DFT results

formula	space group	theory	result
K3TeH	Pm-3m	SG4	computed bandgap 2.98 eV
Zr₂ZnC	P6₃/mmc	mBEEF	electronic DOS in a window of about ±0.2 eV centered on the Fermi energy 0.728 states/eV per atom